Calculated properties

We ran r²SCAN on La replacing Zr in ZrWMo$_2$S$_8$ [P3m1, trigonal] (1 in 4) and found that its DOS within ~0.4 eV of E$_F$ is 0.111 states/eV per atom.